Task: estimate the r2SCAN result for Mg10In6Ga in P-31m.
Answer: density of states at the Fermi energy 0.42 per eV per atom